According to HSE06 with r2SCAN's spin-orbit shift, a ZrSe3/MoSe2 heterobilayer has a theoretical Eg(MoSe2) of 1.79 eV and a theoretical Eg(ZrSe3) of 1.22 eV.